DFT results

BEEF-vdW on rescaled rev-vdW-DF2 geometries gives near-surface outward diffusion of atomic B in the Sc-terminated ScSi(010) slab (axes c < a < b, 1.7 B atoms/nm², from its most stable site 2.15 to 4.3 Å deep to that up to 2.15 Å deep) (remark: not checked against measurements; run without spin, though it may be magnetic; the saddle leads to a state with a displaced host atom; not the effective barrier, as the route passes a lower minimum that would trap the atom) a saddle-point energy relative to the initial site, ZPE not included of 1.13 eV.

RPBE on rescaled rev-vdW-DF2 geometries gives the outward Cl diffusion step at the CoSi₂(110) surface terminated by Co and Si (θ_Cl = 1.2 nm⁻², IS: lowest subsurface minimum at depth ≤ 2.15 Å, FS: lowest on-surface minimum) (remark: not checked against measurements; metastable, as a structure with a displaced host atom lies over 1 eV lower; a lower route may have been missed; the saddle leads to a state with a displaced host atom; not the effective barrier, as the route passes a lower minimum that would trap the atom) a saddle-point energy relative to the initial site, ZPE not included of -0.01 eV.

r2SCAN+rVV10 on rescaled rev-vdW-DF2 geometries predicts that inward diffusion of F at the Si-terminated hexagonal MoSi2(10-11) surface (1.4 F atoms/nm², from its most stable site up to 2.15 Å deep to that 2.15 to 4.3 Å deep) (remark: not checked against measurements; the saddle leads to a state with a displaced host atom; not the effective barrier, as the route passes a lower minimum that would trap the atom) has a saddle-point energy relative to the initial site, ZPE not included of 0.83 eV.

BEEF-vdW on rescaled rev-vdW-DF2 geometries predicts that near-surface outward diffusion of atomic N in the Si-terminated ZrSi₂(021) slab (axes c < a < b, 1.6 N atoms/nm², from its most stable site 2.58 to 5.16 Å deep to that up to 2.58 Å deep) (remark: not checked against measurements; not the effective barrier, as the route passes a lower minimum that would trap the atom) has a saddle-point energy relative to the initial site, ZPE not included of 0.46 eV.

r2SCAN+rVV10 on rescaled rev-vdW-DF2 geometries predicts that inward migration of nitrogen at the Al/Rh-terminated (110) surface of RhAl (N overlayer of areal density 5.3 nm⁻² (4 atoms per cell), most weakly held atom penetrating from its optimal site no more than 2.15 Å beneath the surface to its optimal site 2.15 to 4.3 Å beneath it, remainder left adsorbed) (remark: not checked against measurements; not the effective barrier, as the route passes a lower minimum that would trap the atom) has a saddle-point energy relative to the initial site, ZPE not included of 1.87 eV.

BEEF-vdW on rescaled rev-vdW-DF2 geometries predicts that outward hopping of atomic O at the Ru(101̄0) facet (most weakly bound atom of a 4.3 atoms/nm² O adlayer (3 per cell), the rest remaining adsorbed, from its most stable site at a depth of 2.15–4.3 Å to its most stable subsurface site within 2.15 Å of the surface) (remark: not checked against measurements; not the effective barrier, as the route passes a lower minimum that would trap the atom) has a saddle-point energy relative to the initial site, ZPE not included of 1.34 eV.